Simulation summary

FeGa2Se4 (P-42m, #111); r²SCAN; bulk modulus K 47 GPa
TaNb2Mo2 (I4/mmm), (001) surface; r²SCAN (remark: on (001), with the saddle 0.53 eV below the gas); r²SCAN barrier height Eb for dissociative chemisorption of gaseous H2O 0.00 eV
Ti4VSi3 (I4/mcm, #140); r²SCAN; density 4.63 g cm⁻³; formation energy with respect to competing phases 20 meV atom⁻¹; cohesive energy Ec 5.46 eV per atom; DOS(EF) 0.66 per eV per atom
(110)-oriented B2 nickel beryllide surface; RPA, on RPBE's structures; ΔE_H* (RPA) -0.76 eV; adsorption energy of CO in the random phase approximation -1.40 eV; ΔE_H* − ΔE_CO* at the RPA level 0.64 eV